DFT results

Calculations on BaInAs [#62] with r2SCAN+D3(BJ)-ATM yield an electronic density of states near the Fermi level (within about 0.4 eV) of 0.186 states/eV per atom. Calculations on Sc2Ir3In2 [#8] with HSE yield an electronic density of states near the Fermi level (within about 0.4 eV) of 0.473 states/eV per atom. Calculations on Sc6Ge2PTe3 [#12] with DFT-LDA yield an electronic density of states near the Fermi level (within about 0.4 eV) of 0.311 states/eV per atom. Calculations on lead replacing antimony (PbSb) in Zr6PtSb2 [#157] (1 in 12) with HSE yield an electronic density of states near the Fermi level (within about 0.4 eV) of 0.508 states/eV per atom. With SOGGA, we obtain for a neutral germanium-on-cobalt antisite (GeCo) in Hf3Co4Ge2Si2 [#71] (33-atom cell) an electronic density of states near the Fermi level (within about 0.4 eV) of 0.527 states/eV per atom. Calculations on Nb6Si3S3Te2Se [#157] with DFT-LDA yield an electronic density of states near the Fermi level (within about 0.4 eV) of 0.419 states/eV per atom. Calculations on a neutral copper vacancy (VCu) (site 4 of 6) in Cu11Ga3 [#6] (28-atom cell) with GGA-PBEsol yield an electronic density of states near the Fermi level (within about 0.4 eV) of 0.309 states/eV per atom. Calculations on Y2Cu4GaAl3 [#115] with GGA-PBEsol yield an electronic density of states near the Fermi level (within about 0.4 eV) of 0.479 states/eV per atom. Calculations on a neutral copper vacancy (VCu) in Nb2CuC MAX phase (32-atom cell) with HSE yield an electronic density of states near the Fermi level (within about 0.4 eV) of 0.497 states/eV per atom. Calculations on a neutral rhodium vacancy (VRh) in TaNbMoRh [#216] (32-atom cell) with AM05 yield an electronic density of states near the Fermi level (within about 0.4 eV) of 0.852 states/eV per atom. With HSE, we obtain for a neutral Pd vacancy in RhPdCu6 [P4/mmm] (32-atom cell) an electronic density of states near the Fermi level (within about 0.4 eV) of 0.351 states/eV per atom. With vdW-DF-cx, we obtain for Fe2NiZnN [#123] an electronic density of states near the Fermi level (within about 0.4 eV) of 0.829 states/eV per atom, a spin polarization P close to the Fermi level of -30.68 % and a maximum site-projected spin moment of 1.986 μ_B. With TASK, we obtain for a neutral chromium-on-molybdenum antisite (CrMo) in Hf2Mo3Cr [#166] (24-atom cell) an electronic density of states near the Fermi level (within about 0.4 eV) of 0.553 states/eV per atom. With HSE, we obtain for a neutral Zn vacancy (site 1 of 2) in SrAg6Zn6 [C2/m] (26-atom cell) an electronic density of states near the Fermi level (within about 0.4 eV) of 0.291 states/eV per atom. With r²SCAN, we obtain for Mo4ReS9Te [#8] an electronic density of states near the Fermi level (within about 0.4 eV) of 0.403 states/eV per atom, a spin polarization P close to the Fermi level of 8.30 % and a maximum site-projected spin moment of 0.420 μ_B. Calculations on gallium replacing silicon (Ga_Si) in A15 V3Si [#223] (1 in 8) with optB86b-vdW yield an electronic density of states near the Fermi level (within about 0.4 eV) of 1.279 states/eV per atom. Calculations on strontium replacing barium (SrBa) in Ba3Pt4Sn4 [#121] (1 in 9) with HISS yield an electronic density of states near the Fermi level (within about 0.4 eV) of 0.513 states/eV per atom. Calculations on hafnium replacing scandium (HfSc) in ScCu2Al3 [#191] (16.7% Hf) with r2SCAN+SOC yield an electronic density of states near the Fermi level (within about 0.4 eV) of 0.300 states/eV per atom. Calculations on arsenic replacing bismuth (AsBi) in Ti4SnBiN2 [#187] (1 in 4) with HSE yield an electronic density of states near the Fermi level (within about 0.4 eV) of 0.408 states/eV per atom. Calculations on the neutral helium interstitial (He_i) in KLiHgF6 [#149] (27-atom cell) with GGA-PBEsol (remark: doubtful: the average over energy may be far from the value at the Fermi level itself, and can even change the other way) yield an electronic density of states near the Fermi level (within about 0.4 eV) of 0.589 states/eV per atom. Calculations on BaAu2Sn [P63/mmc] with TM yield an electronic density of states near the Fermi level (within about 0.4 eV) of 0.495 states/eV per atom. With optB88-vdW, we obtain for La2Pd4Ge3Si [#115] an electronic density of states near the Fermi level (within about 0.4 eV) of 0.518 states/eV per atom. With r²SCAN, we obtain for molybdenum replacing iron (MoFe) in FeCo2AlC [#10] (1 in 6) an electronic density of states near the Fermi level (within about 0.4 eV) of 0.608 states/eV per atom, a spin polarization P close to the Fermi level of -33.59 %, a total spin moment per cell of 20.55 μ_B and a maximum site-projected spin moment of 2.126 μ_B. Calculations on Hf2Zr4Nb2CN7 [#12] (close pair) with HSE yield an electronic density of states near the Fermi level (within about 0.4 eV) of 0.302 states/eV per atom.